Simulation summary

PuCd2AgO6 (R3, No. 146) by DFT-r2SCAN → effective mass of holes in the a–b plane 5.9 mₑ, hole effective mass along the c axis 3.1 mₑ
NbNpO4 (C2/c, No. 15) by r²SCAN+U → formation energy -3.34 eV atom⁻¹
RuV11 (Immm, No. 71) by DFT-r2SCAN → bulk modulus B_0 208 GPa
PdLa2Ca (Pnma, No. 62) by DFT-r2SCAN → shortest La–Pd bond length 2.95 angstrom, shortest Ca–Pd bond length 3.03 angstrom